Sc₃InN₄ (space group #166), +1.5% axial strain in the [11̄00] direction by WC -> calculated min. direct gap 1.599 eV
K2Te (space group Fm-3m) by LDA -> calculated min. direct gap 2.246 eV
ZnHgSeTe (space group #156) by HSE06 -> calculated min. direct gap 0.178 eV
HgBr2 (space group P42/nmc) by HSE06@PBE -> calculated min. direct gap 2.392 eV; vs experiment: HgBr2 (Cmc21): band gap = 3.6 eV
In₃P₂As (space group #156) by B3LYP -> calculated min. direct gap 0.933 eV
ZrSi₂O₆ (space group #21), -2% axial strain in the [010] direction by HSE06@PBE -> calculated min. direct gap 6.974 eV
Ge₃N₄ (space group #159), biaxially strained by +4.5% in the (0001) plane, cell otherwise fixed by LDA -> calculated min. direct gap 1.171 eV
zinc-blende AlP (space group F-43m) by HSEsol -> calculated min. direct gap 4.104 eV; vs experiment: smallest direct gap = 3.62 eV (zincblende, 298 K)
As₂S₃ (space group #2) by HSE06@PBE -> calculated min. direct gap 2.650 eV; vs experiment: As2S3 (phase not stated): smallest direct gap = 2.9 eV (single crystal, 10 K, strong direct-transition edge, optical absorption)
YInAlN₃ (space group #4), [100]–[010] shear strain: +2.4% by PBE0 -> calculated min. direct gap 4.048 eV
SiP₂O₇ (space group #176), biaxial ε_∥ = +1%, (0001) plane by HSE06@PBE -> calculated min. direct gap 8.045 eV
ZnSnPAs (space group I212121), -1.5% uniaxial strain along [001] by PBE0 -> calculated min. direct gap 1.827 eV
GaAlN₂ (space group #156), biaxial ε_∥ = -2.4%, (0001) plane by LAK -> calculated min. direct gap 3.495 eV
WS₂, 2D sheet, ε_yy = +2%, other strain components zero, y in-plane and ⊥ shortest lattice vector by GFN1-xTB (tight binding) -> calculated min. direct gap 1.997 eV
CaTiO₃ (space group #99) by GW (G0W0 from PBE) -> calculated min. direct gap 4.626 eV; vs experiment: CaTiO3 (orthorhombic perovskite, Pnma): smallest direct gap = 3.5 eV (Gamma-Gamma, approximate)
6H-SiC, input structure in space group P63mc by GW (G0W0 from PBE) -> calculated min. direct gap 4.093 eV; vs experiment: SiC (cubic, F-43m): smallest direct gap = 6.0 eV (300 K)
SnSi7C8 (space group P3m1) by HSE06@PBE -> calculated min. direct gap 3.283 eV
MgZnSe₂ (space group #186), biaxially strained by +3.6% in the (0001) plane, cell otherwise fixed by PBE0@PBE -> calculated min. direct gap 3.124 eV
cubic perovskite SrTiO₃, biaxial ε_∥ = -1%, (001) plane by GW (G0W0 from PBE) -> calculated min. direct gap 3.607 eV; vs experiment: unstrained SrTiO3 (Pm-3m): smallest direct gap = 3.74 eV (photoelectrolysis quantum efficiency)
ZnTe by PW91 -> calculated min. direct gap 1.090 eV; vs experiment: band gap = 2.25 eV (cubic, 300 K)
yellow-phase CsPbI₃ by PBE0@PBE -> calculated min. direct gap 3.888 eV
LaScAl₂O₆ (space group #164), biaxial ε_∥ = +0.5%, (101̄0) plane by GGA-PBE -> calculated min. direct gap 3.837 eV
LiBS2 (space group P3m1), +1% uniaxial strain along [0001] by GW (G0W0 from PBE) -> calculated min. direct gap 2.525 eV
Ga3AlS6 (space group Cm) by GGA-PBE -> calculated min. direct gap 1.203 eV